First-principles data

monoclinic Sr3Pt2O6 (space group C2/c, #15), at T = 300 K; r2SCAN meta-GGA; median free path ℓ of the phonons that carry heat 29 nm; median group velocity of heat-carrying phonons 2.4 km s⁻¹; median τ of heat-carrying phonons 11 ps
trigonal YCrSeO6 (space group P-31c, #163), at T = 600 K; r2SCAN+U; median free path ℓ of the phonons that carry heat 16 nm; median group velocity of heat-carrying phonons 3.4 km s⁻¹; median τ of heat-carrying phonons 4.6 ps
ordered chalcopyrite ZnSnP2, at T = 600 K; r2SCAN meta-GGA; median free path ℓ of the phonons that carry heat 170 nm; median group velocity of heat-carrying phonons 2.7 km s⁻¹; median τ of heat-carrying phonons 61 ps
monoclinic CaFe2Si4O12 (space group C2, #5), at T = 600 K; r2SCAN+U; median free path ℓ of the phonons that carry heat 14 nm; median group velocity of heat-carrying phonons 3.8 km s⁻¹; median τ of heat-carrying phonons 3.0 ps
orthorhombic MgNiSnO4 (space group Imma, #74), at T = 600 K; r2SCAN+U; median free path ℓ of the phonons that carry heat 73 nm; median group velocity of heat-carrying phonons 3.7 km s⁻¹; median τ of heat-carrying phonons 18 ps
monoclinic Al7BN8 (space group Cm, #8), at T = 300 K; r2SCAN meta-GGA; median free path ℓ of the phonons that carry heat 130 nm; median group velocity of heat-carrying phonons 6.2 km s⁻¹; median τ of heat-carrying phonons 17 ps
monoclinic La2Mo3O12 (space group C2/c, #15), at T = 600 K; r2SCAN meta-GGA; median free path ℓ of the phonons that carry heat 4.5 nm; median group velocity of heat-carrying phonons 2.0 km s⁻¹; median τ of heat-carrying phonons 2.2 ps
monoclinic MnZrSe3 (space group P2_1/m, #11), at T = 300 K; r2SCAN+rVV10; median free path ℓ of the phonons that carry heat 15 nm; median group velocity of heat-carrying phonons 1.9 km s⁻¹; median τ of heat-carrying phonons 7.2 ps